uncovered (0001) face of cobalt, surface Co atom (bonded to H and 9 Co; level with the adsorbate-free surface's top heavy atom; one of 3 alike) beside reacted EtSH (split into C2H5S (on Co) and H (on Co)), at a coverage of 1.19/nm² | r²SCAN ΔSCF on r²SCAN+rVV10 geometries (remark: its lab check passed, but had no case like this; its calibration, in a metal, may not carry over; other products may be lower; about the mean of a spin-split line) | Co 2p3/2 core-electron binding energy (CEBE) from E$_{F}$ on a scale anchored to one measured line 778.32 eV
bare CoSi2(111), ending in a Si-Co-Si trilayer, surface Co atom (bonded to H and 7 Si, and to C of the adsorbate; 0.4 Å below the adsorbate-free surface's top heavy atom) beside intact adsorbed MgCp2, coverage 0.91 per nm² | PBEsol ΔSCF on r²SCAN+rVV10 geometries (remark: its lab check passed, but had no case like this; partly dissociated, with a bond stretched by over 18%; its calibration, in a metal, may not carry over) | Co 2p3/2 core-electron binding energy (CEBE) from E$_{F}$ on a scale anchored to one measured line 778.51 eV